{"compound": "Cr2OTeCl2", "space_group": "Pmmn", "system": "external pressure of 1 GPa", "method": "rVV10", "a [Å]": 3.249, "b lattice parameter [Å]": 5.350, "lattice constant c [Å]": 13.75, "density [g/cm³]": 4.425, "nearest-neighbor distance averaged over all atoms [Å]": 2.284, "mean bond length between the Cl site and its 2 nearest neighbours [Å]": 2.385}
{"compound": "rhombohedral Bi2Se3", "space_group": "R-3m", "method": "B3PW91", "calculated smallest direct gap [eV]": 1.286, "observed": "band gap 0.27 eV (tetradymite, 298 K)"}
{"compound": "In2Au4SbBi", "space_group": "Cmme", "method": "DFT (PBEsol)", "V/N [Å³/atom]": 23.0}
{"compound": "Ba3In2As2P2", "space_group": "Cm", "method": "evGW@r2SCAN", "calculated smallest direct gap [eV]": 1.097}
{"compound": "TiZrCN", "space_group": "R3m", "method": "LAK", "D(E) averaged from about 0.2 eV below to about 0.2 eV above EF [states/eV per atom]": 0.296, "Fermi velocity averaged over the Fermi surface [10⁵ m/s]": 6.726}
{"compound": "SnSi6C3Ge4", "space_group": "Cm", "system": "-1.5% [100] uniaxial strain", "method": "DFT (PBEsol)", "a [Å]": 10.79, "b lattice parameter [Å]": 3.189, "lattice constant c [Å]": 13.17, "density [g/cm³]": 4.520, "nearest-neighbor distance averaged over all atoms [Å]": 2.128, "shortest bond length from Ge to its first coordination sphere [Å]": 2.299}
{"compound": "ZnGa2S4", "space_group": "P-3m1", "system": "at 4 GPa", "method": "DFT-LDA", "calculated band-gap energy [eV]": 0.93}
{"compound": "HfZrSTeSe2", "space_group": "Pm", "system": "(100) biaxial strain, ε = -1.5%", "method": "rev-vdW-DF2", "V/N [Å³/atom]": 25.3}